{"formula": "YCuBC", "sg": "P4/nmm", "xc": "DFT-PBEsol", "frequency of the lowest Γ-point optical mode (negative values denote imaginary frequencies) [cm⁻¹]": 124.6}
{"formula": "CoMg4", "sg": "I4/m, tetragonal", "case": "lithium on the magnesium site (LiMg), substituted fraction x = 1/20", "xc": "DFT-r2SCAN", "electronic DOS in a window of about ±0.4 eV centered on the Fermi energy [states/eV per atom]": 0.508}
{"formula": "ordered CoAs0.25Sb0.75", "sg": "Pmm2, orthorhombic", "case": "bismuth on the arsenic site (BiAs), substituted fraction x = 1/4", "xc": "DFT-r2SCAN", "unit cell dimension a [Å]": 3.795, "lattice constant b [Å]": 5.149, "lattice parameter c [Å]": 6.583, "average nearest-neighbor distance at the 6-coordinate dopant site [Å]": 2.632, "per-atom volume change ΔV/V0 [%]": 1.887}
{"formula": "GaZnIrSr", "sg": "R3m, rhombohedral", "case": "neutral vacancy on the iridium sublattice (VIr), 32-atom simulation cell, with respect to the elemental phases", "xc": "DFT-r2SCAN", "E_form [eV]": 1.4}
{"formula": "MgTiZn2", "sg": "P4/mmm", "case": "Li substituting for Zn, 1 in 16", "xc": "DFT-PBEsol", "electronic DOS in a window of about ±0.4 eV centered on the Fermi energy [states/eV per atom]": 0.587}
{"formula": "Cu3Ni2Pt", "sg": "Cm, monoclinic", "case": "neutral platinum on the copper site (PtCu) (site 3 of 3), 36-atom supercell", "xc": "DFT-PBEsol", "maximum spin magnetic moment on a single atom [μ_B]": 0.088}
{"formula": "In2La6C", "sg": "Fm-3m, cubic", "case": "zinc on the indium site (ZnIn), substituted fraction x = 1/8", "xc": "DFT-r2SCAN", "electronic DOS in a window of about ±0.4 eV centered on the Fermi energy [states/eV per atom]": 0.956}
{"formula": "ZnCd5Se5Te", "sg": "Pmm2, orthorhombic", "case": "indium on the cadmium site (InCd) (site 5 of 5), substituted fraction x = 1/10", "xc": "DFT (LDA)", "remark": "doubtful", "M_tot per cell [μ_B]": 0.131, "maximum spin magnetic moment on a single atom [μ_B]": 0.036}
{"formula": "Hf5Bi4", "sg": "I4/m", "xc": "BEEF-vdW", "electronic DOS in a window of about ±0.2 eV centered on the Fermi energy [states/eV per atom]": 1.008}
{"formula": "Sn2Ni3CoY4", "sg": "Cm, monoclinic", "xc": "DFT-PBEsol", "calculated E_gap [eV]": 0.0}
{"formula": "AlMn3Cr2", "sg": "P4/mmm, tetragonal", "xc": "DFT-HSE06", "electronic DOS in a window of about ±0.4 eV centered on the Fermi energy [states/eV per atom]": 0.260}
{"formula": "CdPb2Te3", "sg": "P-3m1, trigonal", "case": "neutral vacancy on the tellurium sublattice (VTe) (next to 3 Cd and 3 Pb), 24-atom simulation cell, with respect to the elemental phases", "xc": "PET-OMat-S (machine-learned potential)", "E_form [eV]": 1.5}